First-principles data

bare Ru(0001), ordered monolayer of the carboxylic acid C12H22O2 (R-COOH → RCOO* + ½ H2, R = undec-10-enyl) / r2SCAN+rVV10 on rev-vdW-DF2 geometries (remark: not checked against measurements; a small difference, which magnifies errors) / ΔE per added molecule (3.97 → 4.54 molecules/nm², ΔE < 0 favorable) -3.0 eV / ΔE per added molecule (4.54 → 5.29 molecules/nm², ΔE < 0 favorable) -1.5 eV
bare tetragonal SrTiO3(001), SrO-ended, ordered monolayer of the alcohol C12H26O (R-OH → RO* + H*, R = dodecyl, H* on a surface anion) / optB88-vdW on rev-vdW-DF2 geometries (remark: not checked against measurements; a small difference, which magnifies errors) / ΔE per added molecule (3.30 → 4.95 molecules/nm², ΔE < 0 favorable) -2.6 eV
bare Pd(111), ordered monolayer of the phosphonic acid C12H27O3P (R-PO(OH)2 → RPO3H* + ½ H2, R = dodecyl) / optB88-vdW on rev-vdW-DF2 geometries (remark: not checked against measurements; r2SCAN+rVV10's magnetism here may be an artefact; a small difference, which magnifies errors; at one density or more, without spin, though the layer may be magnetic) / ΔE per added molecule (3.81 → 4.36 molecules/nm², ΔE < 0 favorable) -1.6 eV / ΔE per added molecule (4.36 → 5.09 molecules/nm², ΔE < 0 favorable) -1.6 eV
uncoated ZrN(100) substrate, ordered monolayer of the amine C6H7N (R-NH2 → RNH2*, R = phenyl) / rev-vdW-DF2 (remark: not checked against measurements; a small difference, which magnifies errors) / ΔE per added molecule (3.18 → 3.82 molecules/nm², ΔE < 0 favorable) -1.0 eV / ΔE per added molecule (3.82 → 4.77 molecules/nm², ΔE < 0 favorable) -0.4 eV
bare Co(0001), ordered monolayer of the phosphonic acid C18H39O3P (R-PO(OH)2 → RPO3H* + ½ H2, R = octadecyl) / r2SCAN+rVV10 on rev-vdW-DF2 geometries (remark: not checked against measurements; a small difference, which magnifies errors) / ΔE per added molecule (3.17 → 3.81 molecules/nm², ΔE < 0 favorable) -3.6 eV / ΔE per added molecule (3.81 → 4.76 molecules/nm², ΔE < 0 favorable) -3.1 eV
adsorbate-free β-phase Ga₂O₃(010), ordered monolayer of the thiol C12H26S (R-SH → RS* + H*, R = dodecyl, H* on a surface anion) / rev-vdW-DF2 (remark: not checked against measurements; the uncoated surface has a lower, rebuilt form; a small difference, which magnifies errors; at one density or more, includes a rearrangement of the surface) / ΔE per added molecule (2.91 → 4.37 molecules/nm², ΔE < 0 favorable) -2.3 eV
H-passivated Si(110) surface with one H per top-layer Si, ordered monolayer of the alkene C20H40 (Si-H* + R-CH=CH2 → Si-CH2CH2R*, R = octadecyl) / optB88-vdW on rev-vdW-DF2 geometries (remark: not checked against measurements; a small difference, which magnifies errors) / ΔE per added molecule (3.19 → 4.79 molecules/nm², ΔE < 0 favorable) -3.5 eV
unmodified iridium (111), ordered monolayer of the thiol C11H24S (R-SH → RS* + ½ H2, R = undecyl) / r2SCAN+rVV10 on rev-vdW-DF2 geometries (remark: not checked against measurements; a thicker slab probably binds a little more strongly; a small difference, which magnifies errors) / ΔE per added molecule (3.93 → 4.49 molecules/nm², ΔE < 0 favorable) -2.1 eV / ΔE per added molecule (4.49 → 5.24 molecules/nm², ΔE < 0 favorable) -1.4 eV
bare AlN(10-10), ordered monolayer of the phosphonic acid C11H25O4P (R-PO(OH)2 → RPO3H* + H*, R = 11-hydroxyundecyl, H* on a surface anion) / optB88-vdW on rev-vdW-DF2 geometries (remark: not checked against measurements; a small difference, which magnifies errors; at one density or more, protons moved, so the layer isn't quite the equation's product) / ΔE per added molecule (2.59 → 3.24 molecules/nm², ΔE < 0 favorable) -8.0 eV
unmodified silver (111), ordered monolayer of C6H6O (R-OH → RO* + ½ H2, R = phenyl) / BEEF-vdW on rev-vdW-DF2 geometries (remark: not checked against measurements; a small difference, which magnifies errors) / ΔE per added molecule (3.47 → 3.97 molecules/nm², ΔE < 0 favorable) -0.9 eV / ΔE per added molecule (3.97 → 4.63 molecules/nm², ΔE < 0 favorable) -0.4 eV
H-passivated Ge(111) surface with one H per top-layer Ge, ordered monolayer of the alkyne C6H10 (Ge-H* + R-C≡CH → Ge-CH=CHR*, R = butyl) / r2SCAN+rVV10 on rev-vdW-DF2 geometries (remark: not checked against measurements; a small difference, which magnifies errors) / ΔE per added molecule (3.61 → 4.81 molecules/nm², ΔE < 0 favorable) -2.5 eV
bare rutile SnO2(110), ordered monolayer of the phosphonic acid C6H7O3P (R-PO(OH)2 → RPO3H* + H*, R = phenyl, H* on a surface anion) / BEEF-vdW on rev-vdW-DF2 geometries (remark: not checked against measurements; sensitive to the slab's thickness; a small difference, which magnifies errors; at one density or more, not every molecule is bonded to the surface; at one density or more, protons moved, so the layer isn't quite the equation's product; at one density or more, a proton has passed between the heads, so the equation gives their average form) / ΔE per added molecule (3.11 → 4.66 molecules/nm², ΔE < 0 favorable) -0.5 eV
bare w-ZnO(101̄0), ordered monolayer of the carboxylic acid C12H25NO2 (R-COOH → RCOO* + H*, R = 11-aminoundecyl, H* on a surface anion) / rev-vdW-DF2 (remark: not checked against measurements; a small difference, which magnifies errors) / ΔE per added molecule (2.98 → 3.98 molecules/nm², ΔE < 0 favorable) -2.1 eV / ΔE per added molecule (3.98 → 4.47 molecules/nm², ΔE < 0 favorable) -2.7 eV
bare Pt(111), ordered monolayer of the phosphonic acid C11H25O3P (R-PO(OH)2 → RPO3H* + ½ H2, R = undecyl) / r2SCAN+rVV10 on rev-vdW-DF2 geometries (remark: not checked against measurements; a small difference, which magnifies errors) / ΔE per added molecule (3.75 → 4.28 molecules/nm², ΔE < 0 favorable) -1.3 eV
bare rutile TiO2(110), ordered monolayer of the thiol C11H24OS (R-SH → RS* + H*, R = 11-hydroxyundecyl, H* on a surface anion) / r2SCAN+rVV10 on rev-vdW-DF2 geometries (remark: not checked against measurements; sensitive to the slab's thickness; a small difference, which magnifies errors; at one density or more, protons moved, so the layer isn't quite the equation's product) / ΔE per added molecule (2.61 → 3.49 molecules/nm², ΔE < 0 favorable) -2.1 eV
bare rutile GeO2(110), ordered monolayer of the thiol C18H38S (R-SH → RS* + H*, R = octadecyl, H* on a surface anion) / optB88-vdW on rev-vdW-DF2 geometries (remark: not checked against measurements; sensitive to the slab's thickness; a small difference, which magnifies errors; at one density or more, not every molecule is bonded to the surface; at one density or more, protons moved, so the layer isn't quite the equation's product) / ΔE per added molecule (3.74 → 4.20 molecules/nm², ΔE < 0 favorable) -1.8 eV
uncoated RuAl(110) substrate, ordered monolayer of the thiol C12H10S (R-SH → RS* + ½ H2, R = biphenyl-4-yl) / optB88-vdW on rev-vdW-DF2 geometries (remark: not checked against measurements; r2SCAN+rVV10's magnetism here may be an artefact; a small difference, which magnifies errors; at one density or more, a ring has leant over, and binds through its carbons) / ΔE per added molecule (3.19 → 3.99 molecules/nm², ΔE < 0 favorable) -2.8 eV
bare Ti(0001), ordered monolayer of the carboxylic acid C5H10O2 (R-COOH → RCOO* + ½ H2, R = butyl) / BEEF-vdW on rev-vdW-DF2 geometries (remark: not checked against measurements; r2SCAN+rVV10's magnetism here may be an artefact; a small difference, which magnifies errors; at one density or more, a carboxylate has bent over, and binds through its carbon too; at one density or more, without spin, though the layer may be magnetic) / ΔE per added molecule (3.85 → 4.49 molecules/nm², ΔE < 0 favorable) -4.2 eV / ΔE per added molecule (4.49 → 5.39 molecules/nm², ΔE < 0 favorable) -1.6 eV
unmodified aluminum (111), ordered monolayer of the phosphonic acid C6H7O3P (R-PO(OH)2 → RPO3* + H2, R = phenyl) / BEEF-vdW on rev-vdW-DF2 geometries (remark: not checked against measurements; a thicker slab binds a little more weakly; a small difference, which magnifies errors) / ΔE per added molecule (3.63 → 4.15 molecules/nm², ΔE < 0 favorable) -2.8 eV
bare (0001) surface of θ-TaN ending in an Ta layer, ordered monolayer of the amine C4H11N (R-NH2 → RNH2*, R = butyl) / BEEF-vdW on rev-vdW-DF2 geometries (remark: not checked against measurements; the uncoated surface has a lower, rebuilt form; a small difference, which magnifies errors) / ΔE per added molecule (3.84 → 4.48 molecules/nm², ΔE < 0 favorable) -1.4 eV / ΔE per added molecule (4.48 → 5.38 molecules/nm², ΔE < 0 favorable) 0.3 eV
bare GaN(10-10), ordered monolayer of the carboxylic acid C19H38O2 (R-COOH → RCOO* + H*, R = octadecyl, H* on a surface anion) / r2SCAN+rVV10 on rev-vdW-DF2 geometries (remark: not checked against measurements; a small difference, which magnifies errors) / ΔE per added molecule (2.43 → 3.04 molecules/nm², ΔE < 0 favorable) -5.3 eV / ΔE per added molecule (3.04 → 4.06 molecules/nm², ΔE < 0 favorable) -3.8 eV
unmodified rhodium (111), ordered monolayer of the alcohol C18H38O (R-OH → RO* + ½ H2, R = octadecyl) / rev-vdW-DF2 (remark: not checked against measurements; a small difference, which magnifies errors) / ΔE per added molecule (4.02 → 4.60 molecules/nm², ΔE < 0 favorable) -1.3 eV / ΔE per added molecule (4.60 → 5.36 molecules/nm², ΔE < 0 favorable) -0.6 eV
bare Au(111), ordered monolayer of the carboxylic acid C8H8O2 (R-COOH → RCOO* + ½ H2, R = benzyl) / rev-vdW-DF2 (remark: not checked against measurements; without the herringbone reconstruction; a small difference, which magnifies errors) / ΔE per added molecule (3.43 → 3.92 molecules/nm², ΔE < 0 favorable) 0.2 eV / ΔE per added molecule (3.92 → 4.58 molecules/nm², ΔE < 0 favorable) 0.4 eV